Simulation summary

Formula & Symmetry & Method & Result \\
\hline
K$_2$HfReO$_6$ & No. 187 & r²SCAN+rVV10 & computed VBM–CBM gap 0.63 eV \\
digallium pentatelluride & No. 126 & r²SCAN+rVV10 & formation enthalpy -0.26 eV atom⁻¹ \\